r²SCAN+U gives FePO4 in Pbca a calculated smallest valence-to-conduction band separation at the same k-point of 3.10 eV.
r2SCAN gives Ca3Ni4As4 in Pmmm, #47 a minimum Ni–As interatomic distance of 2.25 Å, a minimum Ca–As interatomic distance of 3.01 Å and a minimum Ca–Ni interatomic distance of 3.07 Å.
r2SCAN gives Ho2Co7B3 in P6/mmm, #191 (remark: 4f moments left out) a relative change in magnetic moment per unit volumetric strain, (dM/M)/(dV/V) of 1.09 and a bulk modulus of 195 GPa.
r²SCAN+rVV10 shifted to the HSE06 gap gives C36H42O2 in P-1, #2 a 589 nm refractive index along an indicatrix axis inclined at 19° to a of 1.60, a n (λ = 589 nm, E at 24° to c) of 2.08 and a refractive index at 589 nm in a direction 18° from the b axis of 2.20.
r²SCAN+rVV10 gives Cs4ZnSb2 in R-3m, #166 a volume per atom of 51.5 Å^3/atom.
r2SCAN predicts that La2FeCo2 in Immm, #71 has a La-site V_zz of 7.52 ×10²¹ V/m², a La quadrupolar asymmetry parameter η_Q of 0.94, an abs(C_Q) for La of 37.5 MHz, a maximum lanthanum nuclear quadrupole resonance (NQR) frequency of 7.26 MHz, a Fe-site V_zz of 4.53 ×10²¹ V/m² and a Fe quadrupolar asymmetry parameter η_Q of 0.36.
r2SCAN predicts that AgZnAsS3 in Cc, #9 has a hole eff. mass (c direction) of 0.72 m0, an effective hole mass parallel to b of 2.2 m0 and a m_h* normal to the bc plane of 2.2 m0.
r2SCAN gives Cs2CuHgF6 in I4/mmm, #139 a magnetic moment of 0.10 μ_B/atom.